Compound & Space group & System & Method & Remark & Result \\
\hline
Fe$_{6}$Cu$_{3}$PdNi$_{2}$ & P4/mmm & - & DFT (PBEsol) & - & density of states N(E) averaged over approximately E$_{F}$ ± 0.4 eV 0.816 states/eV per atom; spin polarisation near the Fermi level -48.59 %; largest single-site spin moment (m$_{max}$) 2.713 μB \\
TaVSi6C8 & Pm & +1.5% uniaxial strain along [100] & optB88-vdW & - & density of states N(E) averaged over approximately E$_{F}$ ± 0.4 eV 0.240 states/eV per atom; spin polarisation near the Fermi level 2.29 %; largest single-site spin moment (m$_{max}$) 0.545 μB \\
Ti$_{3}$CrCN & Amm2 & magnetic ordering: UUD & HSE06 hybrid DFT & - & density of states N(E) averaged over approximately E$_{F}$ ± 0.4 eV 0.311 states/eV per atom; spin polarisation near the Fermi level -9.57 %; largest single-site spin moment (m$_{max}$) 1.703 μB \\
Ca$_{8}$Ni$_{3}$Pt & Pm & [001] axis strained by -2.4%, remaining dimensions unchanged & r2SCAN meta-GGA & - & density of states N(E) averaged over approximately E$_{F}$ ± 0.4 eV 0.693 states/eV per atom; strain-induced change in total energy 2.744 meV/atom; tension-positive uniaxial stress -1.187 GPa \\
La$_{4}$PdPt$_{3}$Si$_{4}$ & P1 & atomic ordering with C2 symmetry & r2SCAN meta-GGA & - & density of states N(E) averaged over approximately E$_{F}$ ± 0.4 eV 0.600 states/eV per atom \\
Rh$_{6}$SnPb & C2/m & atomic ordering with Cmmm symmetry & HSE06 hybrid DFT & - & density of states N(E) averaged over approximately E$_{F}$ ± 0.4 eV 0.762 states/eV per atom \\
MgMnCo2 & R-3m & on the lattice of MgMnRh2 & DFT (PBEsol) & doubtful & density of states N(E) averaged over approximately E$_{F}$ ± 0.4 eV 1.276 states/eV per atom; modulus of rigidity (Hill average) 43.63 GPa; Young's modulus (Voigt–Reuss–Hill average) 106.1 GPa; elastic stiffness constant C$_{11}$ 129.7 GPa; elastic stiffness constant C$_{12}$ 39.71 GPa; elastic stiffness constant C$_{13}$ 17.99 GPa \\
CoPt$_{3}$Al$_{12}$ & P4/mmm & -2.25% equibiaxial strain in (001) & WC & - & density of states N(E) averaged over approximately E$_{F}$ ± 0.4 eV 0.405 states/eV per atom \\
Pd$_{2}$Cu$_{7}$Sn$_{3}$ & Imm2 & - & DFT-LDA & - & density of states N(E) averaged over approximately E$_{F}$ ± 0.4 eV 0.317 states/eV per atom \\
Fe$_{4}$N$_{3}$ & I4/mmm & spin-restricted & DFT (PBEsol) & - & density of states N(E) averaged over approximately E$_{F}$ ± 0.4 eV 1.506 states/eV per atom \\
Y$_{4}$Ir$_{7}$Pb$_{6}$ & Im$\bar{3}$m & [001] axis strained uniaxially by -0.5% & r²SCAN+SOC & - & density of states N(E) averaged over approximately E$_{F}$ ± 0.4 eV 0.396 states/eV per atom \\
Ba$_{2}$CoCuN$_{2}$ & Pmmm & - & r2SCAN meta-GGA & - & density of states N(E) averaged over approximately E$_{F}$ ± 0.4 eV 0.339 states/eV per atom; spin polarisation near the Fermi level -8.32 %; largest single-site spin moment (m$_{max}$) 1.437 μB \\
WTi$_{2}$IrO$_{8}$ & Cmm2 & [001] axis strained uniaxially by -0.75% & DFT (PBEsol) & - & density of states N(E) averaged over approximately E$_{F}$ ± 0.4 eV 0.186 states/eV per atom; strain-induced change in total energy 0.557 meV/atom; tension-positive uniaxial stress -1.982 GPa \\
Ru$_{4}$Co$_{4}$Si$_{3}$Ge & Pm & - & r2SCAN meta-GGA & - & density of states N(E) averaged over approximately E$_{F}$ ± 0.4 eV 0.710 states/eV per atom; spin polarisation near the Fermi level -24.29 %; largest single-site spin moment (m$_{max}$) 1.494 μB \\
Y$_{4}$SiPTeSe & P2/m & - & DFT-LDA & - & density of states N(E) averaged over approximately E$_{F}$ ± 0.4 eV 0.287 states/eV per atom \\
C4N5S3 & P-1 & -1% uniaxial strain along [010] & r²SCAN+D4 & - & density of states N(E) averaged over approximately E$_{F}$ ± 0.4 eV 0.183 states/eV per atom; strain-induced change in total energy 0.123 meV/atom; tension-positive uniaxial stress -0.257 GPa \\
MgAl$_{2}$Nb$_{6}$C$_{3}$ & Cc & - & r2SCAN meta-GGA & - & density of states N(E) averaged over approximately E$_{F}$ ± 0.4 eV 0.362 states/eV per atom; energy per atom referenced to the Cm-ordered phase with 67% unlike pairs 0.064 meV/atom \\
Co$_{9}$ZnGa$_{2}$ & P4/mmm & at 12 GPa & DFT (PBEsol) & - & density of states N(E) averaged over approximately E$_{F}$ ± 0.4 eV 1.442 states/eV per atom; spin polarisation near the Fermi level -65.05 %; largest single-site spin moment (m$_{max}$) 1.505 μB \\
AgIn$_{8}$Bi$_{2}$ & C2/m & ε$_{biax}$ = -3.6% in the (100) plane, all other strains zero & DFT (PBEsol) & - & density of states N(E) averaged over approximately E$_{F}$ ± 0.4 eV 0.438 states/eV per atom; direction-averaged in-plane stress σ$_{ip}$ (positive for tension) -4.649 GPa \\
TaV$_{3}$O$_{8}$ & R$\bar{3}$ & - & TM & - & density of states N(E) averaged over approximately E$_{F}$ ± 0.4 eV 0.422 states/eV per atom; spin polarisation near the Fermi level 99.09 %; largest single-site spin moment (m$_{max}$) 1.346 μB \\
Ru$_{3}$Ir$_{3}$Co & Cm & 120° spiral spin structure & r2SCAN meta-GGA & - & density of states N(E) averaged over approximately E$_{F}$ ± 0.4 eV 1.034 states/eV per atom; largest single-site spin moment (m$_{max}$) 1.698 μB \\
Nb$_{3}$Ru$_{5}$Ir$_{4}$ & Pmmm & - & DFT (PBEsol) & - & density of states N(E) averaged over approximately E$_{F}$ ± 0.4 eV 0.818 states/eV per atom; modulus of rigidity (Hill average) 171.7 GPa; Young's modulus (Voigt–Reuss–Hill average) 436.8 GPa; Hill-averaged Poisson ratio 0.272; polycrystalline longitudinal sound velocity 6.063 km/s; transverse acoustic velocity v$_{T}$ in polycrystalline form 3.394 km/s \\
SnSi6C2Ge5 & R3m & at 3 GPa & DFT (PBEsol) & - & density of states N(E) averaged over approximately E$_{F}$ ± 0.4 eV 0.095 states/eV per atom \\
NbPdSi & Pnma & - & r²SCAN+D3(BJ)+SOC & - & density of states N(E) averaged over approximately E$_{F}$ ± 0.4 eV 0.522 states/eV per atom \\